VASP (PBEsol) run on 4H-SiC, doped with 10^20.2 cm⁻³ Al, grown at 1400 °C with anion share 1 finished: log₁₀(p/cm⁻³) = 19.77, log10(compensating charge concentration [cm^-3]) = 16.04, dopant supersaturation = 0.251 eV
GGA-PBE run on Pt3AgB [P3m1] finished: volume per atom = 14.4 A^3/atom
r²SCAN run on Zr5C4N [R-3m] finished: volume per atom = 12.9 A^3/atom
r²SCAN run on K₄GeO₄ [P-1, No. 2] finished: calculated E_gap = 3.51 eV
HSE06+D3 run on TaOBr₂ [C2/m, No. 12] finished: ΔE_f = -1.67 eV/atom
r²SCAN run on holmium copper phosphide HoCuP₂ [P4/nmm, No. 129] finished: ΔE_f = -0.99 eV/atom
GGA-PBEsol run on Pt/Co₃/Cu₁ stack under −2% strain finished: magnet + cap strain energy = 2.13 J m-2
VASP (PBE, initial state) run on surface of H₃CO–Si(O)(O)–Si–SH dimers at a strain of −1% finished: Si 2p CLS (left atom) = 1.41 eV, Si 2p core-level shift of the right atom = 0.36 eV